Computed values

When NpAlGa [P6/mmm] (+3.6% biaxial strain in the (0001) plane, other dimensions held) is calculated with PBEsol+SOC, the electronic density of states near the Fermi level (within about 0.4 eV) is 1.350 states/eV per atom, the maximum site-projected spin moment is 3.397 Bohr magnetons and the largest absolute orbital contribution to an atom's magnetic moment is 2.644 Bohr magnetons.
When ordered Zr0.375Hf0.625Si [Pm] (on the lattice of Zr3Ti5Si8) is calculated with GGA-PBEsol, the electronic density of states near the Fermi level (within about 0.4 eV) is 0.255 states/eV per atom.